Simulation summary

Sr₃Er₂Ru₁₂O₃₆ (P-3m1, trigonal) (transition: Néel) was studied in r²SCAN fit to orders, where its molecular-field Néel point (fit to ordered spin states) equals 913 K, its θCW (fit to energies of magnetic configurations) equals -1056 K, its magnon band width W_mag (fit to spin configurations) equals 162 meV and its magnon velocity from energy mapping equals 46.1 km/s.
Within r2SCAN, Pb₂TiReO₆ (C2/m, monoclinic) is found to have a B0 of 197 GPa.
CrFe₃Ru₄ (Pmm2, orthorhombic) (no spin) was studied in r2SCAN, where its calculated Eg equals 0.00 eV.
tetraphosphorus pentasulfide (P2₁, monoclinic) was studied in derived from diffusion Monte Carlo on cohesion (with LDA's fixed nodes) and from the RPA on formation and cohesion (on r²SCAN's orbitals), where its cohesive energy missed by the RPA equals 0.08 eV/atom.
Within r2SCAN, Cs₂PtH₆ (Fm-3m, cubic) is found to have a formation energy of -0.48 eV/atom.
Within r2SCAN, WFeSi (Cmcm) is found to have a formation energy of -0.26 eV/atom.
Within r2SCAN, Cu₃GaO₃ (P1, triclinic) is found to have a net magnetic moment μ of 0.00 Bohr magnetons per atom.
Within r²SCAN+rVV10, Cu₂RuS₃ (Cc, monoclinic) is found to have a net magnetic moment μ of 0.00 Bohr magnetons per atom.
Within r²SCAN+rVV10, HfRuTaO7 (P21/c) is found to have a calculated Eg of 0.97 eV.
Within r2SCAN, the (0001) surface of TiNiGe (R3m) (no spin) is found to have a γ_surf of 1.92 J/m2.
cobalt orthoborate (Pnnm, orthorhombic) was studied in r²SCAN+U (remark: the crystal is unstable), where its decomposition energy per O₂ released equals 4.83 eV per molecule.
BaBiCuF7 (C2/m) was studied in r2SCAN, where its largest atomic magnetic moment equals 0.74 μB, its Js equals 0.00 T and its lowest energy among non-FM spin configurations, referenced to FM equals -33.1 meV per magnetic atom.
Within the RPA on the bulk modulus (on r²SCAN's orbitals), MgW₂N₄ (R-3m, rhombohedral) is found to have a B0 (RPA) of 305 GPa.
BiNi2TiO6 (R3) was studied in r²SCAN+U+rVV10, where its formation energy equals -1.77 eV/atom.
TcTe2O6 (P-421m) was studied in r2SCAN, where its calculated Eg equals 1.44 eV.
Ni₂InAlO₅ (C2/m, monoclinic) was studied in r²SCAN+U, where its V/N equals 10.4 Å³/atom.
Within r2SCAN, Li₁₁RhGa₄ (P-43m, cubic) is found to have a B0 of 33 GPa.
CuFeSc2O6 (Pbam) was studied in r²SCAN+U, where its formation energy equals -2.51 eV/atom.
ZrV₂S₅ (P-1, triclinic) was studied in r²SCAN+rVV10, where its formation energy equals -1.44 eV/atom.
TiTaF₇ (I4mm, tetragonal) was studied in r²SCAN+U+rVV10, where its calculated min. direct gap equals 1.11 eV.
YNi2 (Cmcm) was studied in r2SCAN, where its shear modulus of elasticity equals 33 GPa and its modulus of elasticity in tension equals 91 GPa.
ZrSi₂N₄ (R-3, rhombohedral) was studied in r2SCAN, where its formation energy equals -1.37 eV/atom.
Cu₂TiO₅ (C2, monoclinic) was studied in r2SCAN (remark: the magnetic order is undecided), where its largest atomic magnetic moment equals 0.52 μB, its Js equals 0.09 T and its lowest energy among non-FM spin configurations, referenced to FM equals -4 meV per magnetic atom.
Si(BF₄)₂F₂ (I-4m2, tetragonal) was studied in r2SCAN, where its net magnetic moment μ equals 0.00 Bohr magnetons per atom.